Simulation summary

wurtzite GaN in P63mc, Mn on Ga's site next to Sn on Ga's site, charge +1, spin 2, about C1 symmetry, nucleus: Mn with 4 N at 1.94 to 2.06 Å, part of the defect and with the most spin
functional: DD-PBE0 on HSE06 geometries
remark: transition-metal guests' couplings missed their lab check; the orbital term is left out, and may be large
isotropic part of the manganese-55 hyperfine interaction: -90.6 MHz
uniaxial hyperfine parameter b of manganese-55 (defined by A∥ = a + 2b): 23.5 MHz

α-Al2O3 in R-3c, Mn on Al's site, charge -1, spin 5/2, about C3 symmetry, nucleus: Mn with 6 O at 1.99 to 2.21 Å, part of the defect and with the most spin
functional: DD-PBE0 on HSE06 geometries
remark: transition-metal guests' couplings missed their lab check; the orbital term is left out, and may be large
isotropic part of the manganese-55 hyperfine interaction: -155 MHz
uniaxial hyperfine parameter b of manganese-55 (defined by A∥ = a + 2b): -1.35 MHz